Simulation summary

According to DD-RSH-CAM, molybdenum replacing magnesium in ordered Mg0.25Zn0.75Se (No. 215) (an ordered alloy) has a d_min(Mo–Se), q = -1 of 2.62 Å and a Mo off-site displacement, q = -1 of 0.08 Å.
At the HSE06 level, molybdenum replacing magnesium in ordered Mg0.125Zn0.875Se (No. 216) (an ordered alloy) shows a d_min(Mo–Se), q = +2 of 2.43 Å, a Mo off-site displacement, q = +2 of 0.03 Å, a d_min(Mo–Se), q = +1 of 2.48 Å and a Mo off-site displacement, q = +1 of 0.15 Å.